Simulation summary

Our DFT code (r2SCAN) predicts that B in Si(001) under +3% strain exposed to As at Δμ_As = −0.34 eV has a clearing threshold in Δμ of -0.908 eV, a mean value of the surface stress of 2.01 N/m, a distance in Δμ to the closest phase boundary of 0.51 eV and an E_segr of -0.158 eV.

VASP (PBE, full mesh) predicts that the Te–Al pair in 3 µm thick Si doped to 1.2 × 10¹⁵ cm⁻³ has a first defect level relative to the VBM of 0.866 eV, a depth of the last level below the conduction band edge of 0.288 eV and a log₁₀ of the current density under dark conditions of -19.9 A/cm².